Simulation summary

reconstructed hydroxylated tetragonal SrTiO3(001), SrO-terminated, with OH bridging two Sr and lattice OH, after replacing 6.6 OH per nm² by Cl, 1.21 nm² cell / r²SCAN+rVV10 (remark: a rebuilt layer, which a real surface needn't reach) / q_Sr from Bader analysis before modification, averaged over surface Sr that will bond to 3 added Cl 1.63 e / ⟨q_Bader⟩ after modification, surface Sr coordinated by 3 added Cl 1.62 e / starting mean length of the surviving Sr–O back bonds at surface Sr to which 3 added Cl will be bonded 2.624 Å / mean bond distance from surface Sr carrying 3 added Cl to its back-bonded O neighbours, intact bonds, after modification 2.629 Å
initially bare 4H-SiC(11-20), after adsorbing 29.8 F per nm², 1.07 nm² cell / r²SCAN+rVV10 (remark: a rebuilt layer, which a real surface needn't reach) / q_Si from Bader analysis before modification, averaged over surface Si that will bond to 1 added F 2.90 e / ⟨q_Bader⟩ after modification, surface Si coordinated by 1 added F 3.03 e / starting mean length of the surviving Si–C back bonds at surface Si to which 1 added F will be bonded 1.889 Å / mean bond distance from surface Si carrying 1 added F to its back-bonded C neighbours, intact bonds, after modification 1.859 Å
β-Si3N4(10-10) with 4.5 NH2 per nm² and 4.5 NH per nm², after exchanging 3.0 NH2 per nm² for Br, 1.32 nm² cell / r²SCAN+rVV10 / q_Si from Bader analysis before modification, averaged over surface Si that will bond to 1 added Br 3.21 e / ⟨q_Bader⟩ after modification, surface Si coordinated by 1 added Br 3.10 e / starting mean length of the surviving Si–N back bonds at surface Si to which 1 added Br will be bonded 1.733 Å / mean bond distance from surface Si carrying 1 added Br to its back-bonded N neighbours, intact bonds, after modification 1.725 Å
ZrN(100) + 14.3 Cl/nm² (adsorbed on the bare surface), 0.84 nm² cell / r²SCAN+rVV10 (remark: a rebuilt layer, which a real surface needn't reach; its electronic state is in doubt; the slab may be too thin; this coverage is unstable against its neighbours, or a lower structure was missed) / mean Bader charge before the modification, lifted surface Zr bonded to 6 Cl of the added atoms 1.99 e / ⟨q_Bader⟩ after modification, lifted surface Zr bonded to 6 added Cl 2.40 e